Simulation summary

| Compound | Symmetry | System | Functional | Remark | Result |
|---|---|---|---|---|---|
| Al7BN8 | Cm | substitutional iron on the aluminum site (Fe_{Al}), an ordered alloy, on the 4b site with 4 N neighbours at a mean 1.90 Å | DFT-r2SCAN | this charge state isn't settled | Bader charge of the Fe atom in charge state +2 1.55 e |
| wurtzite BeO | P6_3mc | substitutional iron on the beryllium site (Fe_{Be}) | DFT-r2SCAN | - | Bader charge of the Fe atom in charge state +2 1.88 e; Bader charge of the Fe atom in charge state +1 1.77 e; Bader charge of the Fe atom in charge state 0 1.35 e; Bader charge of the Fe atom in charge state -1 0.77 e; Bader charge of the Fe atom in charge state -2 0.09 e; Bader charge of the Fe atom in charge state -3 -0.67 e |